Computed values

gaseous [Mg(SMe)2]2 by PBE0-D3(BJ) → dipole moment of the molecule, μ 7.27 D, HOMO level -5.55 eV, calculated HOMO–LUMO gap 3.30 eV, zero-point energy (ZPE) 415.4 kJ/mol, standard entropy S° at 298 K 586 J/(mol K), harmonic wavenumber of the strongest infrared band 391 cm^-1
gaseous GaH3(NH3), name: amminetrihydridogallium by ωB97M-V without VV10//ωB97X-D3(BJ) → permanent dipole moment (PDM) 4.92 D